DFT results

We ran optB88-vdW on rev-vdW-DF2 geometries on an ordered monolayer of the carboxylic acid C19H38O2 (R-COOH → RCOO* + ½ H2, R = octadecyl) on clean TiN(100) surface (areal density 4.48 nm⁻², 2-molecule supercell) (remark: this kind of calculation missed its lab check; such changes were mostly too negative; noisy by about 0.05 eV) and found that its change in work function on coating is 0.12 eV. When the As–Se complex (AsSi–SeSi) in diamond cubic silicon [Fd-3m] (ground-state configuration in each charge state) is calculated with r2SCAN, the transition level above valence band (+1/0) is 0.64 eV, the pressure coefficient of the transition level's height above the valence band (+1/0) is -8 meV/GPa and the pressure coefficient of the transition level's depth below the conduction band (+1/0) is -10 meV/GPa. When the band of the antisymmetric deformation of CH3 bonded to Si (6 modes per cell) at the reacting site after the step O-H* + SiMe3(NMe2) → O-SiMe3* + HNMe2 on a-HfO2 with 6.7 surface OH sites per nm² (computational cell 1.2 nm² in area) is calculated with rev-vdW-DF2 (remark: such values missed their lab check in r2SCAN+rVV10; one small patch, and a learned potential made the glass; the product may have lower forms), the harmonic wavenumber (intensity-weighted mean) is 1411 cm-1. We ran HSE06 on r2SCAN geometries on an In atom (with a share of the trapped electrons; neighbours O at 2.10, 2.17, 2.27 and 2.37 Å; nearest metal In at 2.97 Å; 1.59 Å from the defect) at an O vacancy with one H 4.1 Å away (charge -1; as H on metal; the missing O was bonded to 1 In and 2 Ga; the metals nearest to the vacant site are In at 1.6 Å, In at 1.6 Å, In at 2.9 Å, In at 3.2 Å and Ga at 3.5 Å) in a-InGaO (In:Ga = 2:1) (remark: such values missed their lab check, which had only other elements; a learned potential made the glass; metals trap two of the electrons, and in HSE06 such forms are almost never as stable as charge +1) and found that its quadrupole coupling C_Q of ¹¹⁵In is 184 MHz and its field-gradient asymmetry η is 0.29. When an ordered monolayer of the carboxylic acid C13H23F3O2 (R-COOH → RCOO* + H*, R = 12,12,12-trifluorododecyl, H* on a surface anion) on bare wurtzite ZnO(10-10) (2.39 molecules per nm², 2 per cell) is calculated with optB88-vdW on rev-vdW-DF2 geometries (remark: not checked against measurements), the reaction energy per molecule (from the uncoated surface and the gas, negative if favourable) is -3.71 eV. We ran optB88-vdW//rev-vdW-DF2 on the reaction (CH3)3CNH2* → (CH3)3CNH* + H* on Mo(110) precovered with 2.3 (Cp) per nm² (1.75 nm² cell) (remark: the same calculation in rev-vdW-DF2 missed its lab check on clean surfaces' barriers; any barrier to entering the layer is left out) and found that its energy of the transition state relative to the gas-phase reactant is -0.38 eV. When the reaction O(surface) + 2 HCl(g) → 2 Cl(surface) + H2O(g) on GeO2(110) (rutile, initially clean) following 1:2 O-to-Cl exchange of 1.9 O/nm² (periodic surface cell, 1.07 nm² in area) is calculated with HSE06//r2SCAN+rVV10 (remark: not checked against measurements; sensitive to the slab's thickness), the mean reaction energy (from zero up to this coverage) is -0.91 eV and the mean reaction energy (from 0.9 per nm² up to this coverage) is -0.89 eV. We ran HSE06 ΔSCF on r2SCAN+rVV10 geometries on a C atom (in C8H12Pt; bonded to H, 2 C and Pt) of reacted Pt(MeCp)Me3 (split into C9H15Pt (on N and Si) and H (on N)) on adsorbate-free β-Si3N4(0001) (θ = 0.67 nm⁻²) (remark: its lab check passed, but had no case like this; the surface is metastable, as it has a lower form; other products may be lower; less sure, as electrons probably drifted into a level that the hole pulls down) and found that its core-level C 1s binding energy (from the vacuum level of the adsorbate-free surface, calibrated to one measured line) is 291.45 eV. We ran r2SCAN-D4/SMD//B3LYP-D4 on the aqueous cleavage of the Si-O bond of Si-OH at a corner of the cube Si8O12, whose other corners bear H (a cluster model of SiO2) by water (3 additional explicit water molecules, pure water, associative mechanism) (remark: this method missed its lab check) and found that its Gibbs energy of the reactant complex relative to the separated reactants (25 °C) is 10.8 kJ/mol, its Gibbs energy of the first transition state relative to the separated reactants (Si-O forms, 25 °C) is 56.6 kJ/mol, its Gibbs energy of the first intermediate relative to the separated reactants (adduct, 25 °C) is 53.2 kJ/mol, its Gibbs energy of the second intermediate relative to the separated reactants (adduct, 25 °C) is 82.6 kJ/mol, its Gibbs energy of the third intermediate relative to the separated reactants (adduct, 25 °C) is 50.2 kJ/mol and its Gibbs energy of the fourth transition state relative to the separated reactants (Si-O breaks, 25 °C) is 57.6 kJ/mol. When an O atom (of a hydroxyl; neighbours Zn at 1.93 Å (which has 4 O), Zn at 1.94 Å (4 O); H at 0.983 Å; 0.98 Å from the defect) at interstitial H (charge +1; as a hydroxyl; nearest metals Zn at 2.4 Å, Ga at 2.5 Å, Zn at 2.5 Å, In at 2.9 Å and In at 3.1 Å) in amorphous InGaZnO_x (In/Ga/Zn molar ratio 3/2/1) is calculated with r2SCAN with half a core hole (remark: such values missed their lab check; a learned potential made the glass), the shift of the onset of the O K-edge absorption (relative to the same atom without the defect) is 1.52 eV and the shift of the centroid of the O K-edge absorption (relative to the same atom without the defect) is 1.26 eV. We ran LAK on r2SCAN geometries on a Ga atom (bonded to 4 O; to 5 O without the defect; 2.52 Å from the defect) at an O vacancy (charge +2; the missing O was bonded to 2 In, 1 Ga and 1 Zn; nearest metals In at 2.3 Å, In at 2.5 Å, Ga at 2.5 Å, Zn at 2.5 Å and In at 3.3 Å) in amorphous InGaZnO_x (In/Ga/Zn molar ratio 1/2/1) (remark: such values missed their lab check; a learned potential made the glass) and found that its quadrupole coupling C_Q of ⁷¹Ga is 13.6 MHz. When the etch step *Zr + *OH + HF(g) + HF(g) → *Zr-F + HF(g) + H2O(g) (HF turning OH into H2O, with a second HF as the proton's relay) on hydroxylated ZrO2(-111) (monoclinic) bearing 2.3 terminal OH/nm², 2.3 bridging OH/nm² and 2.3 H2O/nm² (simulation box with 1.33 nm² in-plane area) is calculated with RPBE//r2SCAN+rVV10 (remark: not checked against measurements; the product is barely a minimum), the reaction energy (from the separated reactants to the adsorbed products, before desorption) is -0.80 eV and the desorption energy of both gaseous products is 0.23 eV. We ran harmonic transition-state theory on r2SCAN+rVV10//rev-vdW-DF2 on SiH4* → SiH3* + H* on Co/Si-terminated CoSi(100) with 3.2 Me-amd per nm² (1.56 nm² cell, Me-amd: N,N'-dimethylacetamidinate) (remark: the same calculation in rev-vdW-DF2 missed its lab check on clean surfaces' barriers; the layer has a lower arrangement that the search missed; the slab's lower magnetic state isn't used) and found that its log10 of the reaction probability per collision from the gas (300 °C, if the layer doesn't block it) is 0.0. We ran r2SCAN+rVV10 on a shorted capacitor of polar (Pca21) Hf0.5Zr0.5O2 (001) between W(110) electrodes (8 cation planes thick, ordered alloy, bcc W strained to fit the film, abrupt single-domain model, polarization counted from cubic fluorite, with Zr in place of all the outermost cations at its top interface) (remark: not checked against measurements) and found that its difference between the polarities in the two interfaces' mean electron barrier (polarized up minus down) is 0.02 eV, its energy difference between the polarities (polarized up minus down) is -0.02 J/m² and its voltage on the top electrode that makes both polarities equally stable (to first order) is 0.02 V. When a free-standing (001) film of 6 cation layers cut from antipolar orthorhombic (Pbca) ZrO2 (indexed on a 10.1 × 5.3 × 5.1 Å cell, bare, doped with 1 Ti for Zr per 53 Å² cell, dopants in the outermost cation layer) is calculated with r2SCAN+rVV10 (remark: not checked against measurements), the mean effective coordination number of Ti is 4.3, the mean bond length of Ti is 1.891 Å, the mean Bader charge of Ti is 2.24 e and the mean change in the bond vectors far from the dopants is 0.00 Å. We ran PBEsol on rescaled r2SCAN geometries on a free-standing 1.54 nm diameter [110] nanowire of Nb [Im-3m] (48 atoms per repeat, 300 K, current along the wire) (remark: not checked against measurements; functionals differ widely on its moments; its moments gain little, and may vanish with more k-points) and found that its ballistic conductance (Fermi level shifted by -0.2 eV) is 14.5 G₀, its ballistic conductance (Fermi level shifted by -0.1 eV) is 14.2 G₀, its ballistic conductance (Fermi level shifted by +0.1 eV) is 14.6 G₀ and its ballistic conductance (Fermi level shifted by +0.2 eV) is 13.8 G₀.